With rev-vdW-DF2, we obtain for the reaction Ru(cymene)(chd)* → Ru(cymene)* + chd* on Ru(0001) precovered with 7.5 O per nm² (1.59 nm² cell, chd: 1,3-cyclohexadiene, cymene: p-cymene) (remark: this method missed its lab check on clean surfaces' barriers; includes a transfer of charge that depends on the cell, and is probably overstated; the path may rise further; only an estimate, as no saddle converged) an activation energy from the adsorbed reactant of 0.94 eV.

With r²SCAN+rVV10//rev-vdW-DF2, we obtain for the surface reaction H2O* → OH* + H* on the (111) face of rhodium at an initial methylcyclopentadienyl (MeCp) coverage of 1.9 nm⁻² (slab area 1.57 × 10⁻¹⁴ cm² per cell) (remark: the same calculation in rev-vdW-DF2 missed its lab check on clean surfaces' barriers; the slab's lower magnetic state isn't used) an activation energy from the adsorbed reactant of 0.72 eV, an E_TS − E(separately adsorbed products) of 0.99 eV and a transition-state energy relative to the gas-phase reactant of 0.24 eV.

Calculations on the reaction Ir(cod)(Cp)* → Ir(Cp)* + cod* on Ir(111) precovered with 1.2 (Cp) per nm² (1.61 nm² cell, cod: 1,5-cyclooctadiene) with rev-vdW-DF2 (remark: this method missed its lab check on clean surfaces' barriers; a stray imaginary mode, so a lower structure may lie near; DFT didn't follow the whole path) yield an activation energy from the adsorbed reactant of 2.13 eV and a transition-state energy relative to the gas-phase reactant of 1.08 eV.

Calculations on the reaction Al(C2H5)2(acac)* → Al(C2H5)(acac)* + C2H5* on Al/Ru-terminated RuAl(110) (acac: acetylacetonate) with RPBE//rev-vdW-DF2 (remark: the reactant is unbound in this method, so this means little) yield an activation energy from the adsorbed reactant of 0.09 eV.

Calculations on SiBr4* → SiBr3* + Br* on the Si-terminated Mo5Si3(110) surface with RPBE//rev-vdW-DF2 (remark: the reactant is unbound in this method, so this means little) yield an activation energy from the adsorbed reactant of 0.49 eV.

With r²SCAN+rVV10//rev-vdW-DF2, we obtain for the cleavage of one Al–F bond in adsorbed Al(N(CH3)2)F2 to give adsorbed Al(N(CH3)2)F and F on Al-terminated Ni2Al3(10-11) (remark: the same calculation in rev-vdW-DF2 missed its lab check) an activation energy from the adsorbed reactant of 0.66 eV and a transition-state energy relative to the gas-phase reactant of -2.48 eV.

With optB88-vdW//rev-vdW-DF2, we obtain for the reaction SiH3Cl* → SiH3* + Cl* on Si-terminated PtSi(011) (axes b < a < c) precovered with 6.3 Cl per nm² (slab area 1.58 × 10⁻¹⁴ cm² per cell) (remark: the same calculation in rev-vdW-DF2 missed its lab check on clean surfaces' barriers; the surface itself rearranges) an activation energy from the adsorbed reactant of 1.94 eV, a transition-state energy relative to the gas-phase reactant of 1.57 eV and a transition-state energy relative to that on the clean surface, both referenced to the gas phase of 1.46 eV.

Calculations on CH3NH* → CH3* + NH* on Pt(111) with rev-vdW-DF2 (remark: this method missed its lab check) yield an activation energy from the adsorbed reactant of 1.78 eV.

With rev-vdW-DF2, we obtain for the reaction CH3CH(CH3)OH* → CH3CH(CH2)OH* + H* on Mo(110) precovered with 1.7 PhEt per nm² (1.75 nm² cell, PhEt: ethylbenzene) (remark: this method missed its lab check on clean surfaces' barriers; the search may have missed a lower arrangement of the layer) an activation energy from the adsorbed reactant of 0.77 eV.

With r²SCAN+rVV10//rev-vdW-DF2, we obtain for the reaction Ni(iPr-amd)2* → Ni(iPr-amd)* + iPr-amd* on Al-terminated NiAl(100) (iPr-amd: N,N'-diisopropylacetamidinate) (remark: the same calculation in rev-vdW-DF2 missed its lab check; an adsorbed state has a lower form, perhaps behind a barrier; the path may rise further; only an estimate, as no saddle converged) an activation energy from the adsorbed reactant of 0.32 eV.

With rev-vdW-DF2, we obtain for AlH(CH3)2Cl* → Al(CH3)2Cl* + H* on the Al-terminated Al3Ta(110) surface (remark: this method missed its lab check) an activation energy from the adsorbed reactant of 0.38 eV.

With r²SCAN+rVV10//rev-vdW-DF2, we obtain for the reaction Ti(CH3CH(CH3)O)3(CH3C(CH3)O)* → Ti(CH3CH(CH3)O)3* + CH3C(CH3)O* on Si/Ti-terminated Ti5Si3(0001) (remark: the same calculation in rev-vdW-DF2 missed its lab check; run without spin, with rev-vdW-DF2's change with spin added; the program warned about an electronic state) an activation energy from the adsorbed reactant of 0.32 eV.

With optB88-vdW//rev-vdW-DF2, we obtain for the reaction C2H5* → CH3* + CH2* on Si/Ti-terminated C54-TiSi2(131) (axes a < b < c) (remark: the same calculation in rev-vdW-DF2 missed its lab check) an activation energy from the adsorbed reactant of 1.12 eV.

Calculations on the decomposition of SiBrI2* into SiI2* and Br* over the Mo/Si-terminated (110) facet of MoSi2 in its tetragonal phase with r²SCAN+rVV10//rev-vdW-DF2 (remark: the same calculation in rev-vdW-DF2 missed its lab check) yield an activation energy from the adsorbed reactant of 0.34 eV.

Calculations on the reaction Al(N(CH3)2)3* → Al(N(CH3)2)2* + N(CH3)2* on Al-terminated θ-CuAl2(001) precovered with 2.2 hfac per nm² (1.83 nm² cell, hfac: hexafluoroacetylacetonate) with RPBE//rev-vdW-DF2 (remark: the surface itself rearranges; the layer rearranges into a higher form than its reference, and a lower one may exist; the layer has a lower arrangement that the search missed; the search may have missed a lower arrangement of the layer; the reactant is unbound in this method, so this means little) yield an activation energy from the adsorbed reactant of 1.78 eV.

With RPBE//rev-vdW-DF2, we obtain for the reaction CH3NCH2* → CH3N* + CH2* on Co/Si-terminated CoSi2(110) an activation energy from the adsorbed reactant of 1.06 eV and a transition-state energy relative to the gas-phase reactant of -0.07 eV.

With rev-vdW-DF2, we obtain for the reaction ZrCp2Cl* → ZrCpCl* + (Cp)* on Al-terminated D023-ZrAl3(110) (remark: this method missed its lab check; the barrier may be far too high, as the path may not begin at the reactant's lowest pose) an activation energy from the adsorbed reactant of 0.75 eV.

With RPBE//rev-vdW-DF2, we obtain for the reaction SiH4* → SiH3* + H* on Si-terminated MnP-type RhSi(011) (axes b < a < c) precovered with 4.4 CH2CHCH2 per nm² (1.58 nm² cell) (remark: the saddle has no imaginary mode on a rigid slab; the saddle is mainly another motion than the bond's breaking) an activation energy from the adsorbed reactant of 1.49 eV, an E_TS − E(separately adsorbed products) of 1.49 eV and a transition-state energy relative to the gas-phase reactant of 1.57 eV.

With rev-vdW-DF2, we obtain for the dissociation SiH3CH3* → SiH2CH3* + H* on the mixed Ru/Si-terminated RuSi(110) surface (CsCl structure) precovered with 8.2 CH3 per nm² (slab area 0.97 × 10⁻¹⁴ cm² per cell) (remark: this method missed its lab check on clean surfaces' barriers; the surface itself rearranges; the layer rearranges into a higher form than its reference, and a lower one may exist) an activation energy from the adsorbed reactant of 0.32 eV, an E_TS − E(separately adsorbed products) of 0.58 eV, a transition-state energy relative to the gas-phase reactant of 0.00 eV and a transition-state energy relative to that on the clean surface, both referenced to the gas phase of 1.29 eV.

With optB88-vdW//rev-vdW-DF2, we obtain for the reaction Ni(tmeda)Cl2* → Ni(tmeda)Cl* + Cl* on Ni/Si-terminated NiSi(111) precovered with 5.2 Cl per nm² (1.54 nm² cell, tmeda: tetramethylethylenediamine) (remark: the same calculation in rev-vdW-DF2 missed its lab check on clean surfaces' barriers; the layer rearranges into a higher form than its reference, and a lower one may exist; the search may have missed a lower arrangement of the layer) an activation energy from the adsorbed reactant of 0.04 eV.

Calculations on Hf(NH2)I3* dissociation to Hf(NH2)I2* + I* on the HfN(100) surface exposing both Hf and N with rev-vdW-DF2 (remark: this method missed its lab check) yield an activation energy from the adsorbed reactant of 0.67 eV.

Calculations on O transfer to the surface (WOF4* → WF4* + O*) on the Si-terminated (112) slab of tetragonal WSi2 with a preadsorbed W layer of 18.5 atoms nm⁻² (slab area 1.24 × 10⁻¹⁴ cm² per cell) with rev-vdW-DF2 (remark: this method missed its lab check on clean surfaces' barriers; an adsorbed state may be short-lived; it may split as it lands; the barrier may be too high, as the path starts above the reactants' lowest state; the surface itself rearranges; the layer is metastable; further bonds break past the saddle) yield an activation energy from the adsorbed reactant of 0.88 eV.

With optB88-vdW//rev-vdW-DF2, we obtain for the reaction SiH* → H* + Si* on Si-terminated Mo3Si(110) precovered with 14.8 Si per nm² (1.35 nm² cell) (remark: the same calculation in rev-vdW-DF2 missed its lab check on clean surfaces' barriers; an adsorbed state may be short-lived; the layer has a lower arrangement that the search missed) an activation energy from the adsorbed reactant of 0.69 eV.

With r²SCAN+rVV10//rev-vdW-DF2, we obtain for the SiH2Cl–Cl bond-breaking step SiH2Cl2* → SiH2Cl* + Cl* on Si-terminated NiSi2(111) with 5.2 CH2CHCH2 nm⁻² preadsorbed (slab area 1.15 × 10⁻¹⁴ cm² per cell) (remark: the same calculation in rev-vdW-DF2 missed its lab check on clean surfaces' barriers; the surface itself rearranges; the layer has a lower arrangement that the search missed; the layer rearranges into a higher form than its reference, and a lower one may exist; the search may have missed a lower arrangement of the layer; the barrier may be too low, as DFT didn't follow the whole path) an activation energy from the adsorbed reactant of 1.60 eV and an E_TS − E(separately adsorbed products) of 2.33 eV.